Calculated properties

- rhombohedral hafnium tin nitride (HfSnN2) (R3m): PBE energy of formation -0.62 eV/atom